## cubic scandium oxide in Ia-3, no. 206, N_O, total magnetic moment 1 μB for q = +2 and 0 μB for q = +1
DD-r²SCAN results
remark: such values missed their lab check
emission width at 0 K (electron capture at charge +2): 0.67 eV
emission width at 0 K (hole capture at charge +1): 0.68 eV

## wurtzite GaN in P63mc, Fe on Ga's site next to interstitial N, net spin 4 μB at charge 0 and 3 μB at charge -1
r2SCAN results
remark: such values missed their lab check
emission width at 0 K (hole capture at charge -1): 0.29 eV

## rutile tin dioxide in P4₂/mnm, no. 136, Ga_Sn, total magnetic moment 1 μB for q = 0 and 0 μB for q = -1
HISS results
remark: such values missed their lab check
emission width at 0 K (electron capture at charge 0): 0.55 eV

## zincblende zinc sulfide, Ti_Zn, total magnetic moment 1 μB for q = +1 and 2 μB for q = 0
HISS results
remark: such values missed their lab check
emission width at 0 K (electron capture at charge +1): 0.29 eV
emission width at 0 K (hole capture at charge 0): 0.29 eV

## beta-Ga2O3 in C2/m, Hf on Ga's site next to a vacancy of Ga, on the Ga site with 4 O neighbours at a mean 1.84 Å and the Ga site with 4 O neighbours at a mean 1.84 Å, net spin 1 μB at charge -1 and 0 μB at charge -2, in a metastable form at charge -1
HSE06 results
remark: it has rearranged away from the named sites; one charge is never the lowest (negative U); such values missed their lab check
emission width at 0 K (electron capture at charge -1): 0.58 eV

## diamond (carbon), Sc_C, total magnetic moment 1 μB for q = 0 and 0 μB for q = -1
r2SCAN results
remark: such values missed their lab check
emission width at 0 K (electron capture at charge 0): 0.19 eV

## gallium antimonide (GaSb), Ni_Ga, total magnetic moment 2 μB for q = -1 and 1 μB for q = -2
DD-r²SCAN results
remark: such values missed their lab check
emission width at 0 K (hole capture at charge -2): 0.08 eV

## α-Al2O3 in R-3c, As on O's site, net spin 0 μB at charge +3 and 1 μB at charge +2, in a metastable form at charge +2
DD-r²SCAN results
remark: it has rearranged away from the named sites; one charge is never the lowest (negative U); such values missed their lab check
emission width at 0 K (electron capture at charge +3): 0.68 eV
emission width at 0 K (hole capture at charge +2): 0.72 eV